Calculated properties

The reaction O-H* + Si2Cl6 → O-Si(SiCl3)Cl2* + HCl (first ligand exchange; SiCl3 = trichlorosilyl) on hydroxylated bixbyite In2O3(111) with 3.4 bridging OH/nm² (1.78 nm² cell) was studied in RPBE//r2SCAN+rVV10 (remark: not checked against measurements), where its E_ads of the unreacted molecule (negative = bound) equals 0.20 eV and its reaction energy from separated reactants to separated products, best site found equals 0.34 eV. Within r2SCAN+rVV10, the etch step (*Ge)GeCl3 + Cl(g) → *Ge• + GeCl4(g) (Cl• breaking the last Ge-Ge back bond; once the site has reacted with 2 Cl2) on germanium (100)-(2×1) with a single chlorine on each dimer atom (1.28 nm² cell) (remark: not checked against measurements; includes the strain of a crowded layer; without the halogen atom's spin-orbit coupling) is found to have an adsorption energy E_ads prior to reaction, with negative values for exothermic adsorption of -0.33 eV, an energy of the separated products relative to the separated reactants of -3.18 eV and a reaction energy with products still adsorbed, relative to the separated reactants of -3.52 eV. The reaction Si-H* + SiMe3(OMe) → Si-SiMe3* + MeOH (ligand exchange on a hydrogen-ended surface) on Si(100) (2×1) surface with two H per dimer, one on each dimer atom (1.18 nm² cell) was studied in RPBE//r2SCAN+rVV10 (remark: not checked against measurements), where its E_ads of the unreacted molecule (negative = bound) equals 0.30 eV, its reaction energy with both reactants and products at infinite separation equals 0.95 eV, its energy change from separated reactants to products still adsorbed on the surface equals 1.22 eV and its desorption energy of the gaseous product equals -0.27 eV. Within HSE06-D3(BJ)//r2SCAN+rVV10, the ligand transfer F* + SiHCl(CH3)2 → H* + SiFCl(CH3)2, which hands H to a top Al atom (originally bonded to 2 O and 2 F) on a-Al2O3 with 7.2 F/nm² (1.11 nm² cell) (remark: not checked against measurements; one patch of a glass that a learned potential made; the surface is metastable, as it has a lower form) is found to have an adsorption energy E_ads prior to reaction, with negative values for exothermic adsorption of -0.96 eV, an energy of the separated products relative to the separated reactants of 0.35 eV, a reaction energy with products still adsorbed, relative to the separated reactants of -0.33 eV and a product desorption energy of 0.68 eV. Within rev-vdW-DF2//r2SCAN+rVV10, the etch step (*O)2SiF2 + FNO(g) → (*O)SiF3 + *ONO (FNO breaking the Si-O back bond; once the site has reacted with 1 HF) on (101) surface of α-cristobalite SiO2 with 4.9 fluorine atoms per square nanometer (1.63 nm² cell) (remark: not checked against measurements) is found to have an adsorption energy ΔE_ads of the unreacted species (more negative = more strongly bound) of -0.15 eV, a product energy relative to the separated reactants of -0.17 eV and an energy of reaction from isolated reactants to product at the most favorable site sampled of -0.28 eV. The reaction SiH3CH3(g) → SiH2CH3* + H* (dissociative adsorption) at the two atoms of one dimer (bare Si and bare Si) on clean Si0.75Ge0.25(001)-2×1 (2.41 nm² cell) was studied in RPBE//r2SCAN+rVV10 (remark: not checked against measurements; one random arrangement of the alloy), where its E_ads of the unreacted molecule (negative = bound) equals 0.04 eV and its reaction energy from separated reactants to product equals -1.61 eV. Within HSE06-D3(BJ)//r2SCAN+rVV10, the etch step *HfF3 + HF(g) → *HfF3-F + H (on 1 O) (HF splitting its H-F bond; once the site has reacted with 3 HF) on pristine amorphous HfO2 surface (1.19 nm² cell) (remark: not checked against measurements; one patch of a glass that a learned potential made) is found to have an adsorption energy E_ads prior to reaction, with negative values for exothermic adsorption of -1.14 eV. Within HSE06-D3(BJ)//r2SCAN+rVV10, the reaction N-H* + SiMe3Cl → N-SiMe3* + HCl (first ligand exchange) on β-Si3N4 (0001) surface with NH2 and NH densities of 6.0 and 6.0 nm⁻², respectively (1.50 nm² cell) (remark: not checked against measurements) is found to have an E_ads of the unreacted molecule (negative = bound) of -0.52 eV, a reaction energy with both reactants and products at infinite separation of 0.20 eV, an energy change from separated reactants to products still adsorbed on the surface of 0.03 eV and a desorption energy of the gaseous product of 0.16 eV. Within HSE06-D3(BJ)//r2SCAN+rVV10 with a ωB97M-V cluster correction, the etch step (*Ge)2(*GeH)SiH + HF(g) → (*Ge)(*GeH)SiHF + *GeH (HF breaking the Si-Ge back bond) on Si0.5Ge0.5(100)-(2×1), with one H on each dimer atom (at the Si that starts bonded to H at 1.49, Ge at 2.38, Ge at 2.39 and Ge at 2.45 Å, whose 2.39 Å bond breaks, 1.22 nm² cell) (remark: not checked against measurements; one random arrangement of the alloy) is found to have an adsorption energy ΔE_ads of the unreacted species (more negative = more strongly bound) of -0.19 eV and a product energy relative to the separated reactants of -0.48 eV. The ligand transfer F* + Sn(acac)2 → acac* + SnF(acac), which hands acac to a top Zn atom (originally bonded to 4 F and 1 O) on fluorinated wurtzite ZnO(10-10), with 11.9 F per nm² (1.34 nm² cell) was studied in ωB97M-V//r2SCAN+rVV10 (remark: not checked against measurements; the surface is metastable, as it has a lower form), where its adsorption energy E_ads prior to reaction, with negative values for exothermic adsorption equals -1.62 eV, its reaction energy with products still adsorbed, relative to the separated reactants equals -2.41 eV and its ΔE (separated reactants → separated products, most stable surface structure found) equals -1.00 eV. The reaction SiH4(g) → SiH3* + H* (dissociative adsorption; SiH3 goes to the N atom and H to the Ga atom) at two top atoms that surface each other across a trough (bare Ga and bare N) on clean GaN(10-10) surface (1.32 nm² cell) was studied in rev-vdW-DF2//r2SCAN+rVV10 (remark: not checked against measurements), where its E_ads of the unreacted molecule (negative = bound) equals -0.41 eV and its reaction energy from separated reactants to product equals -1.61 eV. Within RPBE//r2SCAN+rVV10, the reaction O-H* + Hf(NEtMe)4 → O-Hf(NEtMe)3* + HNEtMe (first ligand exchange) on hydroxylated monoclinic ZrO2(001), with 7.5 bridging OH per nm² (1.07 nm² cell) (remark: not checked against measurements) is found to have a binding energy of the reactant to the surface (negative if bound) of 1.81 eV, an E_rxn (non-interacting reactants to non-interacting products) of 0.64 eV, an overall reaction energy at the most favourable site found (isolated reactants → isolated products) of -0.04 eV, a relative energy of the adsorbed product state before desorption (separated reactants = 0) of 1.44 eV and a desorption energy of the gas-phase product of -0.80 eV.